Computed values

| compound | symmetry | method | cell volume per atom [A^3/atom] |
|---|---|---|---|
| V4Pd | Fmmm | DFT-HSE06 | 13.4 |
| Cs2LiAlCl6 | Fm-3m | DFT-r2SCAN | 25.7 |